compound  symmetry  system  theory  remark  result  experiment
Heusler AlCu2Sc  -  neutral antisite Cu on the Al sublattice (Cu(Al)), periodic cell with 32 atoms  r2SCAN  -  mean outward NN displacement Δr around the defect 0.011 Å; maximum host-atom displacement 0.032 Å  -
PuH2  Fm-3m  -  PBEsol  not the ground state  density of states within about 0.4 eV of the Fermi energy 1.730 states/eV per atom; near-E_F spin polarization 84.72 %; max. atomic spin moment m_s 4.323 μ_B  -
beta-PbO  Pbcm  -  HSE06  -  calculated maximum gap around the Fermi energy 2.954 eV; calculated highest occupied to lowest unoccupied eigenvalue gap 2.954 eV  band gap 2.8 eV (massicot (β), approximate value)
SnInSr2  P21/m, No. 11  -  HSE06  doubtful: it includes the strain energy of another functional's geometry  formation enthalpy -0.62 eV atom⁻¹  -
Cu5Ta  P4/mmm, No. 123  -  MACE-MPA-0 (machine-learned potential)  doubtful: it relaxed to a cell whose proportions differ from the given one's by over 8%  atomic volume 13.0 Å³ per atom  -
HgSrO2  -  thin film exposing the (11-20) face, ca. 12 Å thick, outermost mercury exchanged for cadmium  r2SCAN  -  electron affinity 2.12 eV  -
Al2Ni  Immm, No. 71  -  PBEsol+DMFT  -  largest screened d-shell local moment in the paramagnetic phase 0.011 μ_B; instantaneous d-shell moment (maximum over sites) 0.964 μ_B; quasiparticle mass enhancement 1.099  -
Cu4IrTa  F-43m, No. 216  neutral antisite Ta on the Ir sublattice (Ta(Ir)), relative to the pure elements, supercell of 24 atoms  MS2  doubtful: it includes the strain energy of another functional's geometry  defect formation energy 1.50 eV  -